{"compound": "amorphous Si3N4 with 4.3 NH2 and 4.3 NH per nm²", "system": "reaction N-H* + MoCl5 → N-MoCl4* + HCl at a full inhibitor layer of HCOOH (bound by HCOOH + NH2* → CHO2* + NH3; 4.3 per nm²), 1.16 nm² cell, gas at 10 Pa", "method": "transition-state theory on HSE06-D3(BJ)//r²SCAN+rVV10", "remark": "not checked against measurements; its edge-sharing tetrahedra may be unusually reactive; one patch of a glass that a learned potential made; the slab has a lower form; with estimated vibrations", "Arrhenius activation energy referenced to the adsorbed state at 400 °C [eV]": 1.15, "common logarithm of the forward reaction rate coefficient (per second, from the adsorbed state) at 400 °C": 4.6, "common logarithm of the rate coefficient for the reverse process (per second) at 400 °C": 4.2, "log10 of the reaction probability at 400 °C": -4.4}
{"compound": "methylated amorphous SiO2 with 2.8 Si-CH3/nm² and 1.4 OH/nm² (model of SiOCH)", "system": "reaction C3H9Si* + H2O → C3H10OSi + H* at a full inhibitor layer of (dimethylamino)trimethylsilane (bound by SiMe3(NMe2) + H* → SiC3H9* + C2H7N; 0.7 per nm²), 10 Pa gas pressure, 1.45 nm² cell", "method": "transition-state theory on rev-vdW-DF2//r²SCAN+rVV10", "remark": "r2SCAN+rVV10 missed its lab check on layers' densities and losses; one patch of a glass that a learned potential made; the slab may have a lower form", "Arrhenius activation energy referenced to the adsorbed state at 250 °C [eV]": 1.31, "common logarithm of the forward reaction rate coefficient (per second, from the adsorbed state) at 250 °C": -2.9, "common logarithm of the rate coefficient for the reverse process (per second) at 250 °C": -2.7, "Arrhenius-form activation energy for release of the gaseous product from the surface at 250 °C [eV]": 0.77, "log10 k_des (k_des in s⁻¹) for the gaseous product at 250 °C": 10.2, "log10 of the reaction probability at 250 °C": -15.6}